Calculated properties

Formula, Symmetry, Functional, Calculated band-gap energy [eV]
CsKAu2S4, No. 127, HSE06 hybrid DFT, 2.08